initially bare α-Al2O3(0001), after replacing 5.1 O per nm² by 2 Br each, 1.37 nm² cell
functional: r2SCAN+rVV10
remark: a rebuilt layer, which a real surface needn't reach; from a provisional projection
bond-averaged Br-Al ICOHP for added Br atoms with Al coordination number 1: -6.93 eV
mean bromine–aluminum bond order (ICOBI) for added bromine bound to 1 Al: 0.94

CH3O* → HCHO* + H* on the Si-terminated tetragonal WSi2(112) surface
functional: r2SCAN+rVV10//rev-vdW-DF2
remark: the same calculation in rev-vdW-DF2 missed its lab check
Ea from the adsorbed reactant: 1.82 eV

a-SiO2 (4.1 OH/nm²), bis(2,4-dimethylpentadienyl)ruthenium adsorbed on a full inhibitor layer of (dimethylamino)trimethylsilane (bound by SiMe3(NMe2) + H* → SiC3H9* + C2H7N; 2.8 per nm²), less one molecule per cell,, in-plane cell area 1.45 nm², pressure of the gas 10 Pa
functional: transition-state theory on r2SCAN+rVV10
remark: not checked against measurements; one patch of a glass that a learned potential made; the slab has a lower form; with estimated vibrations
log10 of the equilibrium fractional coverage by the intact molecule at 250 °C, ignoring reactions: -8.7

H-transfer step from adsorbed CCHCHCCHCHCH2CO to the Rh(211) surface, CCHCHCCHCHCH2CO* → CCHCHCCHCHCHCO* + H*
functional: harmonic transition-state theory on RPBE//rev-vdW-DF2
log10(kf/s⁻¹) at 200 °C: 6.8
log10(kf/s⁻¹) at 300 °C: 8.0
log10(kf/s⁻¹) at 400 °C: 8.7
log₁₀(k_−1/s⁻¹), reverse step, per site with θ = 1 for each reacting adsorbate, T = 300 °C: 6.5

InGaZnO4 quenched into the amorphous state at 3 K ps⁻¹, O atom (neighbours Ga at 1.83 Å (which has 4 O), Zn at 1.92 Å (4 O), Zn at 1.93 Å (4 O)), pristine structure from quench run 1, 1 eV line broadening, absolute energy scale set by the measured peak of ZnO
functional: r2SCAN with half a core hole
remark: such values missed their lab check; a learned potential made the glass
oxygen K-edge XAS onset (0.25 Mb cross-section threshold): 532.69 eV
O K-edge XAS centroid (528–548 eV): 538.90 eV
location of the 1st of 2 maxima in the O K-edge absorption cross-section: 536.7 eV
O K-edge XAS peak position (peak 2 of 2): 546.4 eV

the Ir vacancy on fcc Ir(100), ideal cut
functional: r²SCAN
remark: not checked against measurements
formation energy E_f, bulk reference: 0.67 eV

bare TiN(100) slab, bis(ethylcyclopentadienyl)ruthenium adsorbed on a full inhibitor layer of trimethoxy(phenyl)silane (bound by SiPh(OMe)3 → SiC8H11O2* + CH3O*; 1.1 per nm²), less one molecule per cell,, A = 1.78 nm² per cell
functional: r2SCAN+rVV10
d_min(C_molecule–Ti_surface): 2.76 Å
vertical position of the precursor's Ru atom relative to the topmost non-hydrogen atom of the unperturbed layer, positive above: 1.5 Å
total Bader charge of the adsorbed molecule: -0.06 e

LuIr3B2 (P6/mmm, hexagonal)
functional: GGA-PBEsol
remark: not checked against measurements; the lattice has imaginary phonons at 295 K in one or more functionals
Sharvin conductance per unit area through the (0001) plane: 0.728 ×10¹⁵ S/m²
Sharvin conductance per unit area through the (10-10) plane: 0.330 ×10¹⁵ S/m²
Sharvin conductance per unit area through the (11-20) plane: 0.332 ×10¹⁵ S/m²
Sharvin conductance per unit area through the (10-11) plane: 0.653 ×10¹⁵ S/m²
direction-averaged specific Sharvin conductance: 0.502 ×10¹⁵ S/m²

periodic stack of TiO2 and HfO2 (001) layers sharing one rutile lattice, 1 and 3 cation planes in turn, stress-free, space group Cmmm, the ideal rutile cell's axes a ≤ b, single domain at 0 K and fixed strain
functional: GGA-PBEsol
remark: the same calculation in r2SCAN+rVV10 missed its lab check; undoped rutile TiO2 comes out much too soft
out-of-plane dielectric constant between fields of ±1 MV/cm: 62.8
induced polarization perpendicular to the layers at E = 1 MV/cm: 5.47 μC cm⁻²
energy storage density (ESD) for a cross-plane field of 1 MV/cm: 2.70 J/cm³

O interstitial at the 48.9° asymmetric Σ51 (1 -4 0)/(-10 -2 7) grain boundary in bcc Mo, site no. 23 of 121 in order of increasing energy from a machine-learning potential, 0.81 solutes per nm²
functional: PBEsol + Landauer transport
remark: the same calculation in r2SCAN missed its lab check on pure metals' clean boundaries
excess specific resistance relative to the clean boundary: 0.018 fΩ m²
resistance-area product: 0.999 fΩ m²
mean electron reflection probability for incidence from the (1 -4 0) grain: 56.7 %
mean electron reflection probability for incidence from the (-10 -2 7) grain: 54.5 %
Landauer conductance per unit cross-sectional area: 0.5563 ×10¹⁵ S/m²

Si(NH2)3 + H channel of gas-phase SiH(NH2)3 dissociation
functional: B2GP-PLYP-D3(BJ)//ωB97X-D3(BJ)
remark: not checked against measurements
BDE(0 K): 3.97 eV

Σ57 (227)[1-10] symmetric tilt grain boundary in CsCl-type RhAl
functional: r2SCAN + Landauer transport
remark: this method missed its lab check on pure metals' clean boundaries; may not be converged
resistance-area product: 2.53 fΩ m²
average electron reflection coefficient: 53.0 %
Landauer conductance per unit cross-sectional area: 0.2094 ×10¹⁵ S/m²

RuCp adsorbed on Ru(0001) precovered with 3.9 CN per nm², in-plane cell area 1.02 nm²
functional: optB88-vdW//rev-vdW-DF2
remark: the same calculation in rev-vdW-DF2 missed its lab check on clean surfaces
formation energy E_f with respect to solid ruthenium and gaseous CH4 and H2: 4.51 eV
ΔΔE_ads vs. clean surface (positive = weaker binding): -0.38 eV

bare W(110), reaction Hf(OtBu)4 → C16H35HfO4* + H* (by C-H scission; Hf(OtBu)4 = tetrakis(tert-butoxo)hafnium) at a full inhibitor layer of (dimethylamino)trimethylsilane (bound by SiMe3(NMe2) → SiC5H14N* + ½ H2; 2.0 per nm²), 1.48 nm² cell, gas at 10 Pa
functional: transition-state theory on optB88-vdW//r2SCAN+rVV10
remark: not checked against measurements; with estimated vibrations
Arrhenius Ea of the reaction from the adsorbed state at 250 °C: 1.71 eV
log10 of the forward rate constant from the adsorbed state (s⁻¹) at 250 °C: -6.7
lg(k_rev/s⁻¹), T = 250 °C: 3.1
decadic logarithm of the reaction probability per incident molecule at 250 °C: -18.2

the reaction CH2CNCH2* → CH2NCCH* + H* on Ni/Si-terminated NiSi(111)
functional: harmonic transition-state theory on optB88-vdW//rev-vdW-DF2
remark: the same calculation in rev-vdW-DF2 missed its lab check on barriers
log₁₀(k_−1/s⁻¹), reverse step, per site with θ = 1 for each reacting adsorbate, T = 300 °C: 3.0

Si nitride Si-N bond cleavage by OH⁻ (Si(NH2)2F-NHSiH3 cluster, aqueous phase), no further explicit waters, etchant at 1 mol/L, associative path
functional: PBE0-D3(BJ)/SMD//B3LYP-D4
remark: this method missed its lab check; with so few waters the separated reactants lie too high, so the etchant seems too reactive
relative Gibbs energy of the pre-reactive complex (25 °C, separated reactants as zero): -2.8 kJ/mol
ΔG‡(TS1) vs. separated reactants (Si–O formation, 25 °C): 36.3 kJ/mol
ΔG of the adduct intermediate with respect to the separate reactants at 25 °C: -38.8 kJ/mol
Gibbs free energy ΔG at 25 °C of the second transition state, in which the Si–N bond breaks and H is transferred, referenced to infinitely separated reactants: 26.7 kJ/mol
ΔG(separated reactants → product complex) at 25 °C: -53.2 kJ/mol

reaction Ni(Me-amd)* + H* → Ni* + HMe-amd* on Al/Ni-terminated NiAl(110), HMe-amd: N,N'-dimethylacetamidine, Me-amd: N,N'-dimethylacetamidinate
functional: optB88-vdW//rev-vdW-DF2
remark: the same calculation in rev-vdW-DF2 missed its lab check; the saddle is only one stage's, and another may be higher; DFT didn't follow the whole path
barrier height from the separately adsorbed reactants: 1.13 eV

SiHBr3 adsorbed on the Si-terminated HfSi(210) surface (b < c < a)
functional: rev-vdW-DF2
remark: this method missed its lab check; some starts fell apart, so it may be short-lived
surface binding energy of the adsorbate, Eb (negative if bound): -2.06 eV
E_f [HBr(g)/SiH4(g)/H2(g) reference]: -4.35 eV

clean Cu(111), Mg atom (in C5H5Mg; bonded to 5 C, and to 3 Cu of the surface) of reacted MgCp2 (split into C5H5Mg (on Cu) and C5H5 (on Cu)), adsorption density 1.14 nm⁻²
functional: RPBE ΔSCF on r2SCAN+rVV10 geometries
remark: its lab check passed, but had no case like this; its calibration, in a metal, may not carry over; other products may be lower
Mg 2p3/2 core-level binding energy (CLBE, Fermi-level reference, aligned to one measured peak): 49.92 eV

an O vacancy near the interface of Si4O5N2 on Si(001), 0.6 Å into the amorphous Si4O5N2 from interface 1, at a site bonded to 2 Si
functional: r²SCAN
remark: one site in one model; shallow levels aren't counted
stable charge state throughout the Si band gap: 0.00 e

CuAu-I ordered InGaAs2 (P-4m2, tetragonal), point defect Ge_i, ordered alloy, lowest-energy configuration along the migration path
functional: HSE
remark: a rival form or path lies close; not checked against measurements
relaxation volume at charge +2, Fermi level at the top of the valence band: 29.9 Å^3
relaxation volume of the defect with charge +2, electron chemical potential at the CBM: 63.1 Å^3

a-InGaZnO (In:Ga:Zn = 2:1:3), O atom (bonded to 1 In and 3 Zn at 1.92 to 2.18 Å), melt-quench model no. 2, without defects
functional: HSE06 on r2SCAN geometries
remark: such values missed their lab check; a learned potential made the glass; the sign means little, as η is near 1
¹⁷O quadrupole coupling C_Q (eQV_zz/h): 3.21 MHz

one NH3 molecule on free-standing nanoporous graphene (one C6 ring removed, 6 pore-edge C atoms replaced by O)
functional: r2SCAN+rVV10
ZPE correction to the energy of the transition state for passing through, relative to the free gas: 0.092 eV

beta-SiC, point defect Ta_C, net charge +3, off-centre Ta in the optimised geometry, akin to an interstitial with an adjacent vacancy
functional: GGA-PBEsol
Ta self-force constant along the softest principal axis: 26.0 eV/Å²
middle eigenvalue of the on-site force-constant matrix of Ta: 38.7 eV/Å²
Ta self-force constant along the stiffest principal axis: 38.7 eV/Å²

isolated slab with 8 metal-atom layers built from bulk ferroelectric Pca21 HfO2 in the (110) orientation, polar direction c, at the film's own equilibrium in-plane lattice, areas of the bulk-truncated cell, no surface passivation
functional: one-shot HSE06 on r2SCAN+rVV10 orbitals and geometries
remark: not checked against measurements; the k-mesh can miss a band edge
ionization energy averaged over both surfaces: 6.72 eV
EA (average of both surfaces): 1.38 eV
calculated band gap (counting any surface states): 5.3 eV

formation of H2O and Si(GeH3)3(OSiH2OH) from H2O2 and Si(GeH3)3(SiH2OH) in aqueous solution, 1 M undissociated species in pure water, implicit solvent only
functional: DLPNO-CCSD(T)/CBS//B3LYP-D4 plus ωB97M-V/SMD solvation
remark: checked against only a few measurements
ΔG_rxn at 25 °C: -511.9 kJ/mol

single Cr adatom on a MoS2 monolayer
functional: HSE06//r2SCAN+rVV10
remark: the same calculation in r2SCAN+rVV10 missed its lab check on barriers
Ed (hopping, easiest direction): 0.178 eV

gaseous CH3CH2NHCH3, 10 Pa in N2 diluent (100 Pa)
functional: unimolecular rate theory on ωB97M-V//PBE0-D3(BJ)
remark: this method missed its lab check on main-group rates
log10 of the upper limit to the total single-step unimolecular decomposition rate in s⁻¹ at 100 °C: -25.6
log10 of the upper limit to the total single-step unimolecular decomposition rate in s⁻¹ at 200 °C: -17.3
log10 of the upper limit to the total single-step unimolecular decomposition rate in s⁻¹ at 300 °C: -11.6
log10 of the upper limit to the total single-step unimolecular decomposition rate in s⁻¹ at 400 °C: -7.2
lower bound on the temperature at which the total one-step unimolecular decomposition rate reaches 0.01 s⁻¹: 565 °C

gaseous GaH(PH3), name: hydrido(phosphine)gallium
functional: binary-encounter-Bethe (BEB) theory on Hartree-Fock orbitals with an ωB97M-V threshold
remark: not checked against measurements
total ionization cross section at an incident electron energy of 8 eV: 0.0653 Å²
total ionization cross section at an incident electron energy of 10 eV: 0.764 Å²
total ionization cross section at an incident electron energy of 12 eV: 1.62 Å²
total ionization cross section at an incident electron energy of 15 eV: 2.83 Å²
total ionization cross section at an incident electron energy of 20 eV: 5.04 Å²
total ionization cross section at an incident electron energy of 30 eV: 7.54 Å²

isolated neutral Ni–Te atom pair, lowest potential curve found, separated-atom asymptote set to zero
functional: scalar-relativistic r2SCAN
remark: not checked against measurements
interaction energy at a separation of 0.3 Å: 8983.1 eV
interaction energy at a separation of 0.35 Å: 6039.8 eV
interaction energy at a separation of 0.4 Å: 4232.3 eV
interaction energy at a separation of 0.45 Å: 3027.5 eV
interaction energy at a separation of 0.5 Å: 2156.4 eV
interaction energy at a separation of 0.6 Å: 1154.8 eV

gas-phase dissociative ionization e⁻ + AuMe → Au + CH3⁺ + 2 e⁻
functional: CCSD(T)//ωB97X-D3(BJ)
remark: not checked against measurements
thermochemical onset at 0 K: 12.48 eV

HfO2 in the tetragonal P42/nmc structure with Ta replacing 3.12% of the cations and N replacing 1.56% of the anions, fully relaxed, single Hf31TaO63N SQS
functional: HSE06 on r2SCAN+rVV10 geometries
remark: the same calculation in r2SCAN+rVV10 missed its lab check; the tetragonal cell is distorted, and is tetragonal only on average
total energy difference with respect to the polar Pca2_1 polymorph: 69.9 meV per formula unit